An I_S center in S [P3221] (1 out of 27) was studied in DFT-r2SCAN, where its total spin magnetic moment of the cell equals 1 μ_B and its largest single-site spin moment (m_max) equals 0.202 μ_B. A (110)-oriented surface of Heusler AlRu2Ti [Fm-3m] (t_film = 4.3 Å) was studied in r2SCAN+SOC, where its density of states N(E) averaged over approximately EF ± 0.2 eV equals 1.003 states/eV per atom. Within DFT-PBEsol, Ge substituting for Sb in zinc-blende InSb [F-43m] (1 in 16) (remark: doubtful) is found to have an energy of substitution of 0.57 eV. Within DFT-PBE, AgScGe [P-62m] (remark: doubtful: it includes the strain energy of another functional's geometry) is found to have a ΔEf of -0.55 eV per atom.